Simulation summary

TmP in Fm-3m, electrons; r2SCAN+SOC (remark: The undoped crystal's own electrons and holes change the coefficient by 10 μV/K or more up to 10²⁰ per cm³ at 300 K, up to 10²¹ at 600 K and up to 10²¹ at 900 K, and the second set's often at heavier doping and lower temperature too. Those values hang on the overlap, and on giving electrons and holes the same relaxation time. r2SCAN can close a real gap. In the DFT code and without spin-orbit coupling, HSE06 gives these bands no gap); peak τ-scaled power factor σS²/τ at 300 K 1.9 ×10¹⁰ W/(m K² s); peak τ-scaled power factor σS²/τ at 600 K 7.3 ×10¹⁰ W/(m K² s); peak τ-scaled power factor σS²/τ at 900 K 15 ×10¹⁰ W/(m K² s)
CaZnAs in C2/m, electrons as charge carriers; HSE06+SOC; peak τ-scaled power factor σS²/τ at 300 K 17 ×10¹⁰ W/(m K² s); peak τ-scaled power factor σS²/τ at 600 K 46 ×10¹⁰ W/(m K² s); peak τ-scaled power factor σS²/τ at 900 K 78 ×10¹⁰ W/(m K² s)
HgBeS2 in I-42d, p-type carriers; HSE06+SOC; peak relaxation-time-normalized power factor at 300 K with S at least 100 μV K⁻¹ in absolute value 16 ×10¹⁰ W/(m K² s)
Rb2S2 in P-62m, electrons as charge carriers; r2SCAN+SOC; peak τ-scaled power factor σS²/τ at 300 K 8.6 ×10¹⁰ W/(m K² s); peak τ-scaled power factor σS²/τ at 600 K 31 ×10¹⁰ W/(m K² s); peak τ-scaled power factor σS²/τ at 900 K 55 ×10¹⁰ W/(m K² s)
Tl2Te3 in C2/c, p-type carriers; r2SCAN+SOC (remark: The undoped crystal's own electrons and holes change the coefficient by 10 μV/K or more up to 10¹⁸ per cm³ at 600 K and up to 10¹⁹ at 900 K, and the second set's often at heavier doping and lower temperature too. Those values, of which some even have their sign reversed, hang on the gap, and on giving electrons and holes the same relaxation time. r2SCAN usually makes a gap too narrow. HSE06 gives these bands a gap of 0.68 eV); peak τ-scaled power factor σS²/τ at 300 K 19 ×10¹⁰ W/(m K² s); peak τ-scaled power factor σS²/τ at 600 K 36 ×10¹⁰ W/(m K² s); peak τ-scaled power factor σS²/τ at 900 K 45 ×10¹⁰ W/(m K² s)
Bi3W2SbO12 in P1, p-type carriers; r2SCAN+SOC; peak τ-scaled power factor σS²/τ at 300 K 6.2 ×10¹⁰ W/(m K² s); peak τ-scaled power factor σS²/τ at 600 K 7.5 ×10¹⁰ W/(m K² s); peak τ-scaled power factor σS²/τ at 900 K 6.5 ×10¹⁰ W/(m K² s)
Mg3Al14O24 in Cm, electrons; HSE06+SOC; peak τ-scaled power factor σS²/τ at 300 K 2.6 ×10¹⁰ W/(m K² s); peak τ-scaled power factor σS²/τ at 600 K 7.2 ×10¹⁰ W/(m K² s); peak τ-scaled power factor σS²/τ at 900 K 13 ×10¹⁰ W/(m K² s)
δ1-LiZnPO4, p-type carriers; HSE06+SOC; peak τ-scaled power factor σS²/τ at 300 K 13 ×10¹⁰ W/(m K² s); peak τ-scaled power factor σS²/τ at 600 K 18 ×10¹⁰ W/(m K² s); peak τ-scaled power factor σS²/τ at 900 K 18 ×10¹⁰ W/(m K² s)
TlI-type SnS, electrons as charge carriers; HSE06+SOC; peak relaxation-time-normalized power factor at 300 K with S at least 100 μV K⁻¹ in absolute value 4.1 ×10¹⁰ W/(m K² s); peak relaxation-time-normalized power factor at 600 K with S at least 100 μV K⁻¹ in absolute value 12 ×10¹⁰ W/(m K² s)
anhydrite III (CaSO4) in P6222, electrons as charge carriers; HSE06+SOC; peak τ-scaled power factor σS²/τ at 300 K 3.3 ×10¹⁰ W/(m K² s); peak τ-scaled power factor σS²/τ at 600 K 9.0 ×10¹⁰ W/(m K² s); peak τ-scaled power factor σS²/τ at 900 K 16 ×10¹⁰ W/(m K² s)
Li2CrO4 in R-3, electrons as charge carriers; HSE06+SOC (remark: The electrons are so heavy that they may hop rather than move in bands, which the calculation assumes); peak τ-scaled power factor σS²/τ at 300 K 3.6 ×10¹⁰ W/(m K² s); peak τ-scaled power factor σS²/τ at 600 K 3.3 ×10¹⁰ W/(m K² s); peak τ-scaled power factor σS²/τ at 900 K 2.9 ×10¹⁰ W/(m K² s)
Ge(SO4)2 in C2/c, electrons as charge carriers; r2SCAN+SOC; peak τ-scaled power factor σS²/τ at 300 K 5.2 ×10¹⁰ W/(m K² s); peak τ-scaled power factor σS²/τ at 600 K 16 ×10¹⁰ W/(m K² s); peak τ-scaled power factor σS²/τ at 900 K 27 ×10¹⁰ W/(m K² s)